Bi$_2$ZnZr$_6$ in P$\bar{6}$2m, no. 189 by r²SCAN -> calculated density 8.357 g/cm3, average nearest-neighbor distance 2.899 Å, a-axis lattice constant 7.785 Å, cell parameter along the c axis 3.902 Å, mean interatomic distance between bismuth and its 9 nearest neighbouring atoms 3.066 Å